With PET-OMat-S (machine-learned potential), we obtain for Cu (Fm-3m) a B_0 of 145 GPa. Experiment gives it a bulk modulus of 140 GPa (cold-drawn).
With GGA-PBE, we obtain for α-gallium(III) arsenate (P3121) (-2% equibiaxial strain in (0001)) a m_e* of 0.43 m₀.